First-principles data

DFT (r2SCAN) gives Mn impurity at the hcp Ru (10-11)[1-210] symmetric tilt GB (1.52 solute atoms per nm²) (remark: this method missed its lab check) a minimum segregation energy over all sites, relative to the most stable bulk Ru site (negative if bound) of -0.24 eV.